DFT results

Calculations on HfTi2Se [Cmcm] with MACE-MPA-0 (machine-learned potential) yield a Voigt–Reuss–Hill shear modulus of 55.20 GPa, a Hill-averaged Young's modulus of 147.4 GPa, an isotropic Poisson ratio (VRH) of 0.335, a longitudinal acoustic velocity (polycrystalline average) of 5.183 km s⁻¹, an aggregate shear-wave velocity VS of 2.580 km s⁻¹ and a Debye temperature (elastic) of 330.9 K.